DFT results

When ReO3-type scandium fluoride is calculated with vdW-DF2, the energy of formation is -4.26 eV/atom. As measured, ScF3 (Pm-3m) has a formation enthalpy of -1629.2 kJ/mol (298 K). We ran vdW-DF-cx on dicalcium nitride (R-3m) and found that its energy of formation is -0.89 eV/atom.